Computed values

r²SCAN+rVV10 gives a neutral La_{Co} center in LaCoGa₆ [P4/mmm, no. 123] (32-atom simulation cell) a density of states within about 0.4 eV of the Fermi level of 0.389 states/eV per atom.
MGGAC predicts that AgAl₃AsPTe₂ [I2₁2₁2₁, no. 24] has a theoretical band gap of 1.34 eV.
HSE06 gives a (100)-oriented slab of Ti₂RuSi₂ (thickness ≈ 9 Å, indices referred to the ordered cell, Ta substituted for the outermost Ti) a theoretical band gap of 0.00 eV.
r2SCAN gives a neutral B vacancy in Sc2HfB6 [P6/mmm] (27-atom cell, from the pure elements) a formation energy of 3.81 eV.
HSE06 predicts that MgAg₂SiSSe₃ [Cm, no. 8] has a shortest distance between two atoms of 2.144 Å.
CAM-B3LYP predicts that a neutral V_{Po} center in Rb₂PoBr₆ [I4/m, no. 87] (36-atom simulation cell) (remark: doubtful) has a theoretical widest gap near the Fermi level of 2.394 eV.
LDA predicts that the (010) TiAl₂ surface [Pmmn, no. 59] (9.4 Å thick) has a density of states within about 0.2 eV of the Fermi level of 0.831 states/eV per atom.
HISS gives a neutral Si vacancy (site 4 of 4) in Co5Ni3Si4 [Pm] (24-atom cell) a density of states within about 0.4 eV of the Fermi level of 0.179 states/eV per atom, a spin polarisation near the Fermi level of 23.73 %, a net spin moment of the cell of 15.91 μB and a largest spin moment on one atom of 1.873 μB.
r²SCAN+rVV10 predicts that PdCoSb₄ [P2₁/c, no. 14] has a density of states within about 0.4 eV of the Fermi level of 0.452 states/eV per atom.
r²SCAN+rVV10 gives NaAu3TiTe4 [P-43m] a formation energy of -0.42 eV per atom.
r²SCAN+SOC gives a neutral Zn_{Hg} center (site 3 of 3) in CdHg₆ZnS₈ [P4̄2m, no. 111] (32-atom cell, μ_i = μ_i(pure element)) (remark: doubtful: it includes the strain energy of another functional's geometry) a formation energy of -1.23 eV.
LDA gives an As_{S} center in LaSAt [R3̄m, no. 166] (substitution level 1/8) a net spin moment of the cell of 1 μB and a largest spin moment on one atom of 0.534 μB.
TASK gives an isolated sheet of CoTeI [P2₁/m, no. 11] (1 layer thick) an ionization energy of 5.05 eV.
SG4 predicts that a neutral Kr interstitial in La3PtSi3 [P-1] (28-atom cell, from the pure elements) (remark: doubtful: it includes the strain energy of another functional's geometry) has a formation energy of 4.28 eV.
PBEsol gives Mg₅ZnGa₆ [Immm, no. 71] a density of states within about 0.4 eV of the Fermi level of 0.354 states/eV per atom, a shear modulus (Hill average) of 22.02 GPa, a Young's modulus (Hill average) of 58.13 GPa, a Poisson's ratio (Hill average) of 0.320, a longitudinal speed of sound in a polycrystal of 4.221 km/s and a transverse speed of sound in a polycrystal of 2.173 km/s.
PBEsol gives a Sn_{Al} center (5-fold site) in BaZnAl₃ [I4mm, no. 107] (substitution level 1/15) a density of states within about 0.4 eV of the Fermi level of 0.342 states/eV per atom.
HSE12s predicts that the (110) AgCu₄ surface [P4/nmm, no. 129] (7.6 Å thick) has a work function of 4.28 eV.
SG4 gives the (010) Pd₂B surface [Pnnm, no. 58] (10.2 Å thick) (remark: doubtful: it includes the strain energy of another functional's geometry) a surface energy of 1.91 J/m².
PBEsol predicts that Cr₃Pd [Pm3̄n, no. 223] has a density of states within about 0.4 eV of the Fermi level of 1.362 states/eV per atom, a shear modulus (Hill average) of 65.29 GPa, a Young's modulus (Hill average) of 180.7 GPa, an elastic constant C11 of 422.3 GPa, an elastic constant C12 of 178.4 GPa and an elastic constant C44 of 41.81 GPa.
HSE06 gives the (010) LaAuS₂ surface [C2/m, no. 12] (6.9 Å thick) (remark: doubtful: it includes the strain energy of another functional's geometry) a surface energy of 0.52 J/m².
HSE06 predicts that the (101) Ti₅Sb₃ surface [I4/mcm, no. 140] (12.0 Å thick) (remark: doubtful: it includes the strain energy of another functional's geometry) has a surface energy of 0.96 J/m².
HSE06 predicts that a Ge_{P} center in CsNaPH [P3m1, no. 156] (doped with 16.7% germanium) has a theoretical widest gap near the Fermi level of 0.429 eV, a theoretical gap between filled and empty levels of 0.281 eV, a net spin moment of the cell of 1 μB and a largest spin moment on one atom of 0.281 μB.
HSE06 gives a Sb_{Ti} center in A15 Ti₃Ir [Pm3̄n, no. 223] (substitution level 1/24) a density of states within about 0.4 eV of the Fermi level of 0.767 states/eV per atom.
PBEsol gives a Zn_{Cu} center (next to 1 Cu and 11 Pd) in Pd₈Cu₃ [C2/m, no. 12] (substitution level 1/9) a density of states within about 0.4 eV of the Fermi level of 1.203 states/eV per atom.
r2SCAN predicts that a neutral V_{N} center (site 3 of 3) in B₆N₃P₂As [P3m1, no. 156] (48-atom simulation cell) (remark: doubtful: the result may have an error that comes from the set-up or the analysis) has a mean outward shift of the defect site's first shell of neighbours of 0.073 Å.
r²SCAN+D3(BJ)+SOC predicts that a neutral N interstitial in Pd9Au2Zn [P4/mmm] (24-atom cell) (remark: doubtful) has a density of states within about 0.4 eV of the Fermi level of 0.800 states/eV per atom.
LDA predicts that Ca₄GaSb [P4/mmm, no. 123] has a density of states within about 0.4 eV of the Fermi level of 0.500 states/eV per atom.
r2SCAN predicts that a Mg_{Fe} center in Heusler FeCo₂Ge [Fm3̄m, no. 225] (substitution level 1/8) has a substitution energy of 0.23 eV.
r²SCAN+SOC predicts that the (100) SrScAs surface [I4/mmm, no. 139] (4.4 Å thick) has a density of states within about 0.2 eV of the Fermi level of 1.741 states/eV per atom.
r²SCAN+SOC gives the (001) YPdGa surface [Pnma, no. 62] (11.3 Å thick) a work function of 3.14 eV.
PBEsol predicts that the (100) surface of LaZn2GaAl [Imm2] (10.5 Å film) has a surface energy of 1.35 J/m².
PBEsol gives ZnSiP₂ [C2, no. 5] a volume of 18.7 Å³ per atom.